DFT results

## ZrLiSe2, thin (11-20)-oriented layer, approximately 11 Å thick
HSE06 results
vacuum work function: 4.14 eV

## MoTa4, thin (100)-oriented layer, roughly 11 Å in thickness, a {210} face of the cubic parent, outermost tantalum substituted with niobium
r2SCAN results
vacuum work function: 3.89 eV